Simulation summary

Calculations on TlTiSnCl6 [C2/c] with HSE06 yield a highest Ti on-site moment magnitude within atom-centered spheres of 0.82 Bohr magnetons.
Calculations on FrKF4 [C2/c] with HSE06 yield a highest F on-site moment magnitude within atom-centered spheres of 0.48 Bohr magnetons.
With HSE06, we obtain for hexagonal YSe (yttrium monoselenide) [P-6m2, #187] a highest Y on-site moment magnitude within atom-centered spheres of 0.34 Bohr magnetons.
With HSE06, we obtain for triclinic Fe2Mo3O12 (ferric molybdate) [P-1, #2] a highest Fe on-site moment magnitude within atom-centered spheres of 4.02 Bohr magnetons and a highest O on-site moment magnitude within atom-centered spheres of 0.12 Bohr magnetons. Measurements on Fe2Mo3O12 (P21/c) find an ordered moment of 4.34 μB (for Fe, neutron diffraction).
With HSE06, we obtain for orthorhombic CrMg14CaO16 [Pmmm, #47] a highest Cr on-site moment magnitude within atom-centered spheres of 3.08 Bohr magnetons.
With HSE06, we obtain for monoclinic VAgAsO6 [C2/c, #15] a highest Ag on-site moment magnitude within atom-centered spheres of 0.54 Bohr magnetons.
Calculations on monoclinic Co7Te4O12Br6 [C2/c, #15] with HSE06 yield a highest Co on-site moment magnitude within atom-centered spheres of 2.58 Bohr magnetons.
With HSE06, we obtain for K7ZrP4 [Pmn21] a highest P on-site moment magnitude within atom-centered spheres of 0.20 Bohr magnetons.
With HSE06, we obtain for monoclinic Li3NiAsO7C [P21/m, #11] a highest Ni on-site moment magnitude within atom-centered spheres of 1.71 Bohr magnetons.
Calculations on monoclinic RhLa2CaO6 [P21/c, #14] with HSE06 yield a highest Rh on-site moment magnitude within atom-centered spheres of 0.59 Bohr magnetons.
With HSE06, we obtain for rhombohedral BaCuO2 (barium cuprate) [R-3m, #166] a highest Cu on-site moment magnitude within atom-centered spheres of 0.54 Bohr magnetons and a highest O on-site moment magnitude within atom-centered spheres of 0.21 Bohr magnetons.
With HSE06, we obtain for monoclinic Ru2CoSr6O12 [C2/m, #12] a highest Co on-site moment magnitude within atom-centered spheres of 2.62 Bohr magnetons, a highest Ru on-site moment magnitude within atom-centered spheres of 1.55 Bohr magnetons and a highest O on-site moment magnitude within atom-centered spheres of 0.18 Bohr magnetons.